Computed values

At the r2SCAN+D3(BJ) level, a free-standing 2D crystal of TaSnTiS₆ [Cm] (2L) shows a work function Φ of 5.67 eV.